Calculated properties

SCAN gives AgCd (space group Pm-3m) a calculated band gap of 0.00 eV. As measured, it has a band gap of 0 eV (metallic, no gap). PET-MAD-S 1.6+D3(BJ) (machine-learned potential) gives monoclinic AlGaIn4As6 (space group Cm) (+1.6% biaxial strain in the (001) plane, other dimensions held) an energy relative to the unstrained structure of 5.908 meV per atom and a mean biaxial stress (tension positive) of 2.191 GPa. SOGGA11 gives rhombohedral CuCo3VTa (space group R3m) a mean density of states in a window of roughly ±0.2 eV centred on E_F of 1.464 states/eV per atom. DFT-r2SCAN predicts that tetragonal AgY2Mg (space group P4/mmm) has a mean density of states in a window of roughly ±0.2 eV centred on E_F of 0.900 states/eV per atom and an average v_F of 3.108 10⁵ m/s. PBEsol+DMFT gives orthorhombic TaV2Ge6 (space group C222) (on the lattice of Hf2TaGe6) a largest lasting magnetic moment of any d shell in the paramagnetic regime of 0.499 μB, a maximum instantaneous local moment of a d shell of 2.030 μB and a mass enhancement factor of 1.357. LMBJ gives beta-SnS (space group Cmcm) (-1% biaxial strain in the (010) plane) an average electron effective mass of 0.27 m_0. Experimentally, unstrained SnS (orthorhombic, Pnma) has an electron mass of 0.45 m_e (density-of-states). DFT-PBEsol gives trigonal SnSeO (space group P3_1) (-1% biaxial strain in the (0001) plane) a calculated band gap of 1.07 eV. r2SCAN+rVV10 gives hexagonal Ni6PtCo (space group P-6m2) a mean atomic volume of 11.2 Å3/atom. DFT-r2SCAN predicts that orthorhombic W2B3 (space group Cmcm) has a formation energy from the elements of -0.19 eV/atom. DFT-HSE06 predicts that monoclinic Mn6S4SeTe (space group Cm) (+0.5% uniaxial strain along [001]) (remark: not the ground state) has a largest atomic spin magnetic moment of 4.599 μB, an energy relative to the unstrained structure of 0.090 meV per atom and an applied uniaxial stress (σ > 0 for tension) of 0.232 GPa. rVV10 predicts that orthorhombic C3H3BrO2 (space group Cmc2_1) (remark: doubtful) has a direction-averaged hole mass m_h (harmonic mean) of 5.268 m_0. MACE-MPA-0 (machine-learned potential) predicts that orthorhombic TlLaS2 (space group Imma) has an incompressibility of 44 GPa. DFT (LDA) gives cubic Ge7C (space group P-43m) (remark: without LO-TO splitting) a highest Γ-point phonon frequency of 509 cm^-1. SCAN gives 9R perovskite BaSiO3 (-1.5% biaxial strain in the (0001) plane) an average electron effective mass of 0.43 m_0. DFT-HSE06 predicts that SiGe7 (space group P-4m2) (+3% uniaxial strain along [001], other dimensions held) has a calculated minimum vertical band gap of 0.702 eV. DFT (LDA) gives tetragonal SnCo2Mg2 (space group P4/mbm) a mean density of states in a window of roughly ±0.2 eV centred on E_F of 0.739 states/eV per atom, a degree of spin polarisation around E_F of 13.49 % and a largest atomic spin magnetic moment of 0.427 μB. r2SCAN-L predicts that monoclinic PbGe3Te4 (space group Pm) (remark: doubtful: the cells may differ in a second way, such as a distortion that only some of them made, so their differences needn't come from the stated change) has an energy at which optical absorption first reaches 10 per micrometre of 1.150 eV, a spectral reflectance at 589 nm of 56.33 %, a refractive index at a wavelength of 589 nm of 5.195, an imaginary refractive index (589 nm) of 3.034, a refractive index at a wavelength of 193 nm of 0.810 and an imaginary refractive index (193 nm) of 1.609. PET-OMat-S (machine-learned potential) gives rhombohedral CoFe3S6 (space group R-3) a formation energy from the elements of -0.35 eV/atom. HSE03 gives Zr2Ta2C3 (space group C2/m) a mean density of states in a window of roughly ±0.2 eV centred on E_F of 0.262 states/eV per atom. DFT-HSE06 predicts that orthorhombic In2Ir (space group Fddd) (+3% biaxial strain in the (001) plane) has a mean density of states in a window of roughly ±0.4 eV centred on E_F of 0.441 states/eV per atom, an energy relative to the unstrained structure of 24.52 meV per atom and a mean biaxial stress (tension positive) of 6.130 GPa. WC gives orthorhombic IrTi2WO8 (space group Cmm2) a mean density of states in a window of roughly ±0.4 eV centred on E_F of 0.243 states/eV per atom. DFT-r2SCAN predicts that cubic GaCsCl3 (space group Pm-3m) has a mean atomic volume of 27.2 Å3/atom. DSH predicts that tetragonal La2Ba2O5 (space group P4/mmm) has a calculated minimum vertical band gap of 4.426 eV. DFT-PBEsol gives tetragonal HfTl2MgTe4 (space group P4/nbm) an E − E(I-42m ordering) of 2.497 meV per atom.